PBEsol predicts that In2Al4PAs5 [Cm] (on the lattice of Ga2Al4PAs5) has a hole eff. mass (directional harmonic avg.) of 0.268 m_e.
PBE predicts that NaBiSeTe [P3m1] has a hole eff. mass (directional harmonic avg.) of 0.257 m_e.
r2SCAN gives ordered PbHf0.5Ti0.5O3 [I4mm, #107] (under 7.5 GPa) a hole eff. mass (directional harmonic avg.) of 0.496 m_e.
LAK predicts that HfSnO4 [P21212] (remark: doubtful) has a hole eff. mass (directional harmonic avg.) of 2.428 m_e.
RPBE predicts that ordered In0.5Al1.5O3 [Cm, #8] (with the lattice vectors of InGa3O6) has a hole eff. mass (directional harmonic avg.) of 5.835 m_e.
r2SCAN predicts that Y3Sc4N7 [C2/m, #12] has a hole eff. mass (directional harmonic avg.) of 0.365 m_e.
PBEsol gives Y2InGaO6 [P-6m2] (-1% biaxial strain in the (0001) plane) a hole eff. mass (directional harmonic avg.) of 1.201 m_e, a ΔE vs. the undeformed cell of 2.045 meV atom⁻¹ and an average in-plane stress (tensile positive) of -2.374 GPa.
GLLB-SC predicts that a sheet of WMoS2Te2 has a hole eff. mass (directional harmonic avg.) of 0.511 m_e.
PBEsol predicts that MgBeZn2S4 [R3m, #160] (-2.4% strain applied along the [1-100] axis) has a hole eff. mass (directional harmonic avg.) of 0.517 m_e.
r2SCAN gives Li2BaTa2O7 [I4/mmm] (+0.75% uniaxial strain along [110]) (remark: doubtful) a hole eff. mass (directional harmonic avg.) of 1.432 m_e.
vdW-DF2 predicts that SiGe5N8 [Pm] (+1.5% biaxial strain in the (001) plane, other dimensions held) (remark: doubtful) has a hole eff. mass (directional harmonic avg.) of 1.951 m_e.
LDA predicts that LiYPCl [R3m, #160] (biaxially strained by +2.25% in the (0001) plane) has a hole eff. mass (directional harmonic avg.) of 2.727 m_e.
PBE predicts that β-trisilicon tetranitride (biaxially strained by -2% in the (10-10) plane) has a hole eff. mass (directional harmonic avg.) of 1.105 m_e, a ΔE vs. the undeformed cell of 12.95 meV atom⁻¹ and an average in-plane stress (tensile positive) of -9.838 GPa.
r2SCAN gives MgSiO3 [Cm] (remark: doubtful) a hole eff. mass (directional harmonic avg.) of 1.637 m_e.
MS2 predicts that ordered Sn0.75Ge0.25O2 [C2/m, #12] has a hole eff. mass (directional harmonic avg.) of 1.450 m_e.
r2SCAN+D3(BJ) gives Sr2AlBiO6 [Fm-3m] (at 3 GPa) (remark: doubtful) a hole eff. mass (directional harmonic avg.) of 0.986 m_e.